Task: estimate the linear response in r2SCAN result for Nb2ScC2N (space group I4/mmm) (spin-orbit: if heavy).
Answer: electron-phonon coupling λ 0.68

Q: What does linear response in r2SCAN give for Ca2Tc6Zn7 intermetallic (space group P31m) (spin-orbit: if heavy)?
A: The electron-phonon coupling λ is 0.41.

Task: estimate the linear response in PBEsol result for TiWC2 (titanium tungsten carbide) (space group R-3m).
Answer: electron-phonon coupling λ 0.81

Task: estimate the linear response in r2SCAN result for NdZnSi (neodymium zinc silicide) (space group P-6m2).
Answer: electron-phonon coupling λ 0.46

Task: estimate the linear response in r2SCAN result for In5O2 (indium oxide) (space group P-3m1) (spin-orbit: if heavy).
Answer: electron-phonon coupling λ 1.05

Task: estimate the linear response in r2SCAN result for Tm6YS8 (thulium yttrium sulfide) (space group Fm-3m).
Answer: electron-phonon coupling λ 0.40

Q: What does linear response in r2SCAN give for Sc6O5N (space group Pmmm)?
A: The electron-phonon coupling λ is 0.88.

Task: estimate the linear response in r2SCAN result for Nb4SiC3 (space group P63/mmc) (spin-orbit: if heavy).
Answer: electron-phonon coupling λ 0.82

Task: estimate the linear response in r2SCAN result for MgCu3H (magnesium copper hydride) (space group Pm-3m) (spin-orbit: if heavy).
Answer: electron-phonon coupling λ 1.68

Q: What does linear response in r2SCAN give for NiGaGe (nickel gallium germanide) (space group F-43m) (spin-orbit: if heavy)?
A: The electron-phonon coupling λ is 0.46.

Q: What does linear response in r2SCAN give for Mg2InB2 (magnesium indium boride) (space group R-3m) (spin-orbit: if heavy)?
A: The electron-phonon coupling λ is 0.43.

Task: estimate the linear response in r2SCAN result for Mo2TcC (space group R-3m) (spin-orbit: if heavy).
Answer: electron-phonon coupling λ 1.36